Simulation summary

single Ru atom adsorbed on a pseudomorphic Ag bilayer on Pt(111)
functional: transition-state theory on RPBE with PBEsol's prefactor
remark: not checked against measurements; the added element's arrangement is assumed; only a scale, as the barrier is under 3 kT
Γ_hop per path in the easiest direction at 25 °C: 1.3e+11 s⁻¹
Γ_hop per path in the easiest direction at 100 °C: 2.1e+11 s⁻¹
Γ_hop per path in the easiest direction at 250 °C: 3.6e+11 s⁻¹
Γ_hop per path in the easiest direction at 400 °C: 5e+11 s⁻¹

Ag monomer on Al(110)
functional: transition-state theory on r2SCAN+rVV10
remark: this method missed its lab check on barriers
Γ_hop per path in the easiest direction at 25 °C: 4500 s⁻¹
Γ_hop per path in the easiest direction at 100 °C: 250000 s⁻¹
Γ_hop per path in the easiest direction at 250 °C: 2.5e+07 s⁻¹
Γ_hop per path in the easiest direction at 400 °C: 3.3e+08 s⁻¹

single Fe adatom on clean NiSi(010) (Pnma setting with b as the shortest axis)
functional: transition-state theory on rev-vdW-DF2 with r2SCAN+rVV10's prefactor
remark: the same calculation in r2SCAN+rVV10 missed its lab check on barriers; probably depends on the cell's size; functionals disagree on its spin; the thin slab distorts; the surface is metastable, as it has a lower form
Γ_hop per path in the easiest direction at 25 °C: 1.6e-09 s⁻¹
Γ_hop per path in the easiest direction at 100 °C: 3.5e-05 s⁻¹
Γ_hop per path in the easiest direction at 250 °C: 3.1 s⁻¹
Γ_hop per path in the easiest direction at 400 °C: 1700 s⁻¹

B monomer on W(211)
functional: transition-state theory on PBEsol
remark: the same calculation in r2SCAN+rVV10 missed its lab check on barriers
Γ_hop per path in the easiest direction at 25 °C: 0.00038 s⁻¹
Γ_hop per path in the easiest direction at 100 °C: 0.78 s⁻¹
Γ_hop per path in the easiest direction at 250 °C: 4800 s⁻¹
Γ_hop per path in the easiest direction at 400 °C: 610000 s⁻¹

Ge monomer on Cu(100)
functional: transition-state theory on r2SCAN+rVV10
remark: this method missed its lab check on barriers
Γ_hop per path in the easiest direction at 25 °C: 1.1 s⁻¹
Γ_hop per path in the easiest direction at 100 °C: 370 s⁻¹
Γ_hop per path in the easiest direction at 250 °C: 270000 s⁻¹
Γ_hop per path in the easiest direction at 400 °C: 1.1e+07 s⁻¹

Co monomer on a monolayer of Cu strained pseudomorphically to Ru(0001)
functional: transition-state theory on PBEsol with r2SCAN+rVV10's prefactor
remark: not checked against measurements; the adatom is metastable, as it's lower once it enters or rearranges the surface; functionals disagree on its spin; the added element's arrangement is assumed
Γ_hop per path in the easiest direction at 25 °C: 4.4e+07 s⁻¹
Γ_hop per path in the easiest direction at 100 °C: 4e+08 s⁻¹
Γ_hop per path in the easiest direction at 250 °C: 4.9e+09 s⁻¹
Γ_hop per path in the easiest direction at 400 °C: 2e+10 s⁻¹